First-principles data

Al solute at the (11-24)[1-100] symmetrical tilt grain boundary in hcp Ru, one impurity atom per 0.65 nm² by DFT (PBEsol) (remark: the same calculation in r2SCAN missed its lab check) → lowest segregation energy, referenced to a substitutional site in bulk Ru (negative values favour segregation) -0.59 eV